Computed values

- phenol adsorbed on amorphous SiO2 with 4.1 OH per nm², associative (non-dissociative) adsorption at 0.69 nm⁻²: r2SCAN+rVV10 (remark: this method missed its lab check; one small patch, and a learned potential made the glass; the surface is metastable, as it has a lower form) adsorption energy (negative if bound) -1.12 eV